DFT results

Compound, Symmetry, Theory, Remark, Result
orthorhombic WNaF₆, Immm, r2SCAN+U, the magnetic order is undecided, maximum local moment m_max 0.45 μ_B; volume magnetization μ_0M 0.08 T; E(lowest non-FM order) − E(FM) 0.0 meV per magnetic atom
orthorhombic Sn₃Se₄, Pbam, PBE, -, mass density 5.28 g/cm^3; atomisation energy per atom 3.24 eV/atom; Fermi-level density of states 0.13 per eV per atom